Computed values

Q: What does r2SCAN+D4 give for Mg2Cd2Se3S (P1, #1) (remark: doubtful: it includes the strain energy of another functional's geometry)?
A: The mixing energy relative to MgCdSe2 and MgCdS2 in the Pc structure is -5.492 meV per atom.